Simulation summary

- intermetallic CaCuSn in F4̄3m: r2SCAN, with independent particles extinction coefficient k of the film at 193 nm 2.04, refractive index n of the film at 193 nm 0.88
- NaI₃O₈ in P4̄: r2SCAN with the gap of HSE06, with independent particles extinction coefficient k of the film at 193 nm 1.15, refractive index n of the film at 193 nm 2.27
- intermetallic Ir₂MnGa in Fm3̄m: r2SCAN, with independent particles extinction coefficient k of the film at 193 nm 2.13, refractive index n of the film at 193 nm 1.65, film thickness required to reach an optical density of 3 at 193 nm 51 nm
- barium iridium oxide (Ba₂IrO₃) in Immm: r2SCAN, with independent particles extinction coefficient k of the film at 193 nm 0.68, refractive index n of the film at 193 nm 2.45, film thickness required to reach an optical density of 3 at 193 nm 151 nm
- potassium copper vanadium oxide (KCu₅V₃O₁₃) in P1̄: r2SCAN+U with the gap of HSE06, with independent particles extinction coefficient k of the film at 193 nm 0.98, refractive index n of the film at 193 nm 2.35
- intermetallic NiRhSn₄ in P4/mmm: r2SCAN, with independent particles extinction coefficient k of the film at 193 nm 2.18, refractive index n of the film at 193 nm 1.17, film thickness required to reach an optical density of 3 at 193 nm 51 nm
- high-temperature cubic Ni₃Sn: r2SCAN, with independent particles extinction coefficient k of the film at 193 nm 1.94, refractive index n of the film at 193 nm 1.98
- Sr2Ir2Ge in C2/c: r2SCAN, with independent particles extinction coefficient k of the film at 193 nm 1.57, refractive index n of the film at 193 nm 1.54, film thickness required to reach an optical density of 3 at 193 nm 69 nm
- NdGeF in Cmcm: r2SCAN, with independent particles extinction coefficient k of the film at 193 nm 1.94, refractive index n of the film at 193 nm 1.36
- intermetallic CaIrGa in Pnma: r2SCAN, with independent particles extinction coefficient k of the film at 193 nm 1.39, refractive index n of the film at 193 nm 1.38
- B1 ThSb: r2SCAN+rVV10, with independent particles extinction coefficient k of the film at 193 nm 3.12, refractive index n of the film at 193 nm 1.21, film thickness required to reach an optical density of 3 at 193 nm 35 nm
- intermetallic SrIr₂Sn₂ in P4/nmm: r2SCAN+rVV10, with independent particles extinction coefficient k of the film at 193 nm 1.65, refractive index n of the film at 193 nm 1.95